Calculated properties

amorphous In-Ga-Zn oxide (In:Ga:Zn = 10:1:1), O atom (bonded to 3 In; 3.42 Å from the defect) at an O vacancy holding one H (charge +1; as H on metal; the missing O was bonded to 3 In and 1 Ga; nearest metals Ga at 1.9 Å, In at 2.3 Å, In at 2.5 Å, In at 2.8 Å and In at 3.5 Å) by LAK on r²SCAN geometries (remark: such values missed their lab check; a learned potential made the glass) => ¹⁷O C_Q 4.81 MHz
hydroxylated m-HfO$_2$(-111) slab with 2.3 singly coordinated and 2.3 bridge-bonded OH groups per nm² of surface, O atom (in C8H19HfO3; bonded to C and Hf, and to Hf of the surface) of the adsorbed product of the step O-Hf(OtBu)3* + H2O → O-Hf(OH)(OtBu)2* + tBuOH (earlier: Hf(OtBu)4 binds at O-H and loses OtBu as tBuOH), coverage 0.76 per nm² by r²SCAN ΔSCF on r²SCAN+rVV10 geometries (remark: its lab check passed, but had no case like this; the product may have lower forms) => O 1s binding energy (referenced to the vacuum level of the adsorbate-free surface, calibrated to one measured line) 536.71 eV, O 1s relative binding energy (substrate line set to zero) 1.51 eV, O 1s core-level shift excluding final-state screening, relative to the same line of the substrate 0.97 eV, O 1s core-level shift from the substrate line (final-state part only) 0.54 eV
amorphous mixed oxide of indium, gallium and zinc in the atomic proportions 4:1:1, O atom (bonded to 3 In and 1 Ga at 1.93 to 2.28 Å), defect-free, quenched sample 6 by DFT-r2SCAN (remark: such values missed their lab check; a learned potential made the glass; the sign means little, as η is near 1) => ¹⁷O C_Q 2.24 MHz, EFG asymmetry parameter η 0.98
pristine platinum (111) substrate, surface Pt atom (bonded to 9 Pt, and to O of the adsorbate; level with the adsorbate-free surface's top heavy atom) beside intact adsorbed hexafluoroacetylacetone (enol), coverage 0.94 per nm² by r²SCAN ΔSCF on r²SCAN+rVV10 geometries (remark: its lab check passed, but had no case like this) => Pt 4f7/2 binding energy (referenced to the Fermi level, calibrated to one measured line) 71.30 eV, Pt 4f7/2 relative binding energy (substrate line set to zero) 0.23 eV, Pt 4f7/2 core-level shift excluding final-state screening, relative to the same line of the substrate 0.14 eV, Pt 4f7/2 core-level shift from the substrate line (final-state part only) 0.09 eV
Al$_2$MgO$_4$ spinel [Fd-3m], P$_\text{i}$ center by DD-RSH-CAM (remark: a lower state may be missing; the guest may have taken a host atom's site; not converged with the cell's size; the host's gap may be too wide; this method missed its lab check) => (−3/−1) defect level above the top of the valence band 6.94 eV, (−3/−1) defect level below the bottom of the conduction band 2.29 eV
GaSb [F-43m], Fe on Ga's site at the Ga core of the 30° Shockley partial, Burgers vector 1/6⟨112⟩, line along ⟨110⟩, glide plane (111), core structure: glide set, with its core atoms paired along the line, one defect per 17.3 Å of line by HSE06 on r²SCAN geometries (remark: the same calculation in r2SCAN missed its lab check in Si; one charge is missing in this method; includes the potential of a charged line, which depends on the cell; an electronic state is unsure) => defect–dislocation interaction energy, attraction counted as positive, Fermi energy 0.1 eV above the valence band edge 0.22 eV, defect–dislocation interaction energy, attraction counted as positive, Fermi energy 0.69 eV above the valence band edge 0.15 eV
zinc-blende GeSi [F-43m], K on Ge's site, with the pure elements as reservoirs by DFT-HSE06 (remark: not converged with the cell's size; not checked against measurements) => most stable charge state with the Fermi level at midgap 0.00 e, defect formation energy of the +1 charge state for E$_F$ at the valence band edge 4.92 eV, defect formation energy of the 0 charge state for E$_F$ at the valence band edge 4.93 eV
bare a-Al$_2$O$_3$, N atom (in C4H12NSi; bonded to 2 C and Si, and to Al of the surface) of reacted SiMe3(NMe2) (split into C4H12NSi (on Al and O) and CH3 (on Al)), coverage 0.90 per nm² by HSE06 ΔSCF on r²SCAN+rVV10 geometries (remark: not checked against measurements; one small patch, and a learned potential made the glass; other products may be lower) => N 1s BE shift referenced to N attached to 2 C and one Si in TMSDMA vapor 1.48 eV
bilayer of H-MoSTe (Te-Mo-S from the bottom) on H-MoSTe (S-Mo-Te from the bottom) sliding from AbA BaB to AbA CbC stacking, sites lettered from the bottom, anions in capitals by DFT (LDA) (remark: not checked against measurements; the LDA lacks long-range dispersion) => interlayer E$_b$ (AbA BaB) 15.08 meV/Å^2
diamond(100)-(2×1), with one H on each dimer atom, after adsorbing 3.0 HF per nm², reaction HF(g) → HF(surface, split or whole), 1.01 nm² cell by rev-vdW-DF2//r²SCAN+rVV10 (remark: r2SCAN+rVV10 missed its lab check on metals; a rebuilt layer, which a real surface needn't reach) => average ΔE of reaction over the coverage range from zero to the present coverage 0.11 eV, mean energy change of the reaction on going from 2.0 nm⁻² to this coverage -0.44 eV
P21/c HfO$_2$ with 3.12% of the cations replaced by Sc and 3.12% by P, stress-free, one quasi-random Hf30ScPO64 cell by DFT (LDA) (remark: not checked against measurements) => shortest pseudocubic lattice parameter 5.056 Å, intermediate pseudocubic lattice parameter 5.121 Å, max(a$_{pc}$, b$_{pc}$, c$_{pc}$) 5.260 Å
α-cristobalite SiO$_2$(101) with a single-silanol density of 4.9 nm⁻², reaction O-SiH(NMe2)(OH)* + H2O → O-SiH(OH)2* + HNMe2 (co-reactant's ligand exchange; following O-H* + SiH(NMe2)3 → O-SiH(NMe2)2* + HNMe2 and then O-SiH(NMe2)2* + H2O → O-SiH(NMe2)(OH)* + HNMe2; the grafted Si is bonded to one O of the surface), 1.63 nm² cell by HSE06-D3(BJ)//r²SCAN+rVV10 => calculated HOMO–LUMO gap of the thin slab before reaction (including surface states) 6.07 eV, slab HOMO energy vs. vacuum before reaction -7.20 eV, slab LUMO energy relative to vacuum before the reaction step -1.13 eV, calculated thin-slab band gap including surface states at the transition state 6.98 eV, calculated E$_{LUMO}$ − E$_{HOMO}$ of the thin slab after the step (surface states counted, any volatile product removed) 7.72 eV, top of the slab's occupied states referenced to vacuum after the step once any gaseous product has left -9.15 eV
perovskite CaTiO$_3$:Nd,Al (2 Nd_Ca + 2 Al_Ti per 8 f.u.), one quasi-random cell, stress-free by DFT-PBEsol (remark: not checked against measurements; the perovskite cell's tilts and polarity may come from its cation order) => excess energy over a mechanical mixture of 0.75 perovskite CaTiO$_3$ and 0.25 perovskite NdAlO$_3$ 36.5 meV per formula unit
gaseous Zr(OtBu), name: (tert-butoxo)zirconium by G0W0@ωB97X-D3(BJ)//ωB97X-D3(BJ) (remark: not checked against measurements) => E$_B$ of occupied level 1 (numbered from the HOMO, degenerate levels grouped) 5.8 eV, E$_B$ of occupied level 2 (numbered from the HOMO, degenerate levels grouped) 6.3 eV, E$_B$ of occupied level 3 (numbered from the HOMO, degenerate levels grouped) 6.7 eV, E$_B$ of occupied level 4 (numbered from the HOMO, degenerate levels grouped) 11.0 eV, E$_B$ of occupied level 5 (numbered from the HOMO, degenerate levels grouped) 12.9 eV, E$_B$ of occupied level 6 (numbered from the HOMO, degenerate levels grouped) 13.4 eV
amorphous mixed oxide of indium, gallium and zinc in the atomic proportions 2:3:1, O atom (bonded to 2 Ga and 1 Zn at 1.83 to 1.91 Å), defect-free, quenched sample 6 by HSE06 on r²SCAN geometries (remark: such values missed their lab check; a learned potential made the glass) => ¹⁷O C_Q 6.05 MHz
Pd$_2$Si [P-62m], Au in solid solution, rich limits set by the pure elements or spontaneous vacancies, ignoring other compounds by PBEsol on r²SCAN geometries (remark: not checked against measurements; this route is in doubt) => equilibrium activation energy for diffusion by the interstitial mechanism, relative to its most stable site (Pd-rich limit) 4.51 eV, equilibrium activation energy for diffusion by the interstitial mechanism, relative to its most stable site (Si-rich limit) 4.75 eV